molybdenum silicide MoSi2 (#139), C11b-type structure, fully relaxed shear deformation in the (013)[100] system / r²SCAN / strain perpendicular to the slip plane at a shear strain of 1.4% 0.0 % / strain perpendicular to the slip plane at a shear strain of 3.5% 0.1 % / strain perpendicular to the slip plane at a shear strain of 7% 0.4 % / strain perpendicular to the slip plane at a shear strain of 10.5% 0.9 % / strain perpendicular to the slip plane at a shear strain of 14% 1.7 % / strain perpendicular to the slip plane at a shear strain of 17.5% 2.7 %
ZnO (P63mc), wurtzite structure, in shear on (11-20) along [0001], other stresses relaxed / r²SCAN / strain perpendicular to the slip plane at a shear strain of 1.4% 0.0 % / strain perpendicular to the slip plane at a shear strain of 3.5% -0.1 % / strain perpendicular to the slip plane at a shear strain of 7% -0.3 % / strain perpendicular to the slip plane at a shear strain of 10.5% -0.7 % / strain perpendicular to the slip plane at a shear strain of 14% -1.3 % / strain perpendicular to the slip plane at a shear strain of 17.5% -2.1 %
SiC (F-43m), in shear on (111) along [1-10], other stresses relaxed / r²SCAN / strain perpendicular to the slip plane at a shear strain of 42% -0.6 %
LiTaO3 (R3c), LiNbO3-type structure, in shear on (0001) along [1-100], other stresses relaxed / r²SCAN / strain perpendicular to the slip plane at a shear strain of 15.8% 2.1 % / strain perpendicular to the slip plane at a shear strain of 17.5% 2.6 %
Ta (#229), isotropic in-plane tensile strain, (100) orientation, out-of-plane lattice spacing optimized / r²SCAN / out-of-plane strain at 15% biaxial strain -13.3 % / out-of-plane strain at 15.2% biaxial strain -13.6 % / out-of-plane strain at 15.5% biaxial strain -13.8 % / out-of-plane strain at 15.8% biaxial strain -14.3 % / out-of-plane strain at 16% biaxial strain -15.3 %
La2O3 (P-3m1), A-type structure, in shear on (11-20) along [0001], other stresses relaxed / r²SCAN (remark: the indices depend on the axes' setting, which may be turned 180° about c from the usual one) / strain perpendicular to the slip plane at a shear strain of 1.4% 0.0 % / strain perpendicular to the slip plane at a shear strain of 3.5% 0.1 % / strain perpendicular to the slip plane at a shear strain of 7% 0.3 % / strain perpendicular to the slip plane at a shear strain of 10.5% 0.9 % / strain perpendicular to the slip plane at a shear strain of 14% 1.6 % / strain perpendicular to the slip plane at a shear strain of 17.5% 2.3 %
Ge (#227), ordered alloy with Si substituting for 1 of 8 Ge atoms, neutral Ge7Si supercell, space group P-43m, (111)[11-2] shear, all other stress components relaxed / r²SCAN / strain perpendicular to the slip plane at a shear strain of 21% 0.4 % / strain perpendicular to the slip plane at a shear strain of 24.5% 0.3 % / strain perpendicular to the slip plane at a shear strain of 28% 0.1 % / strain perpendicular to the slip plane at a shear strain of 29.8% 0.1 % / strain perpendicular to the slip plane at a shear strain of 31.5% 0.0 % / strain perpendicular to the slip plane at a shear strain of 33.2% -0.1 %
aluminum nitride AlN (#186), ordered alloy with Sc substituting for 1 of 2 Al atoms, wurtzite-type, uncharged AlScN2 cell with P3m1 symmetry, Sc ordered into full (0001) monolayers, shear plane (10-10), shear direction [-12-10], stress-free in all other components / r²SCAN / strain perpendicular to the slip plane at a shear strain of 17.5% 3.5 % / strain perpendicular to the slip plane at a shear strain of 19.2% 4.1 % / strain perpendicular to the slip plane at a shear strain of 21% 5.0 %
gallium nitride GaN (#186), WZ, (0001)[1-100] shear loading, other σ_ij = 0 / r²SCAN / strain perpendicular to the slip plane at a shear strain of 1.4% 0.0 % / strain perpendicular to the slip plane at a shear strain of 3.5% 0.0 % / strain perpendicular to the slip plane at a shear strain of 7% 0.1 % / strain perpendicular to the slip plane at a shear strain of 10.5% 0.2 % / strain perpendicular to the slip plane at a shear strain of 14% 0.3 % / strain perpendicular to the slip plane at a shear strain of 17.5% 0.4 %
zirconium boride ZrB2 (#191), AlB2 prototype, fully relaxed shear in the (0001)[2-1-10] slip system / r²SCAN (remark: past the first instability in r2SCAN) / strain perpendicular to the slip plane at a shear strain of 24.5% 7.4 % / strain perpendicular to the slip plane at a shear strain of 28% 9.3 % / strain perpendicular to the slip plane at a shear strain of 31.5% 11.3 % / strain perpendicular to the slip plane at a shear strain of 35% 13.3 %
WSi2 (I4/mmm), C11b structure, in shear on (013) along [100], other stresses relaxed / r²SCAN / strain perpendicular to the slip plane at a shear strain of 19% 3.5 % / strain perpendicular to the slip plane at a shear strain of 21% 4.4 % / strain perpendicular to the slip plane at a shear strain of 24.5% 5.9 %
InP (F-43m), ordered alloy with Ga on 1 of 4 In sites, neutral In3GaP4 cell of symmetry P-43m, in shear on (111) along [11-2], other stresses relaxed / r²SCAN / strain perpendicular to the slip plane at a shear strain of 1.4% 0.0 % / strain perpendicular to the slip plane at a shear strain of 3.5% 0.0 % / strain perpendicular to the slip plane at a shear strain of 7% 0.0 % / strain perpendicular to the slip plane at a shear strain of 10.5% 0.0 % / strain perpendicular to the slip plane at a shear strain of 14% 0.0 % / strain perpendicular to the slip plane at a shear strain of 17.5% -0.1 %